Simulation summary

Formula; Symmetry; Case; Method; Nearest-neighbor Ar-B distance (charge state 0) [Å]; Nearest-neighbor Ar-B distance (charge state -1) [Å]; Nearest-neighbor Ar-B distance (charge state -2) [Å]
Al7BN8; Cm; Ar at an interstitial site, alloy with ordered site occupancies; r2SCAN; 1.90; 1.99; 2.03